First-principles data

Formula; Functional; Energy from the start [eV]
Si: the Si(001) surface with 1 N and 3 O added, structure 814a1d; PBEsol; -0.36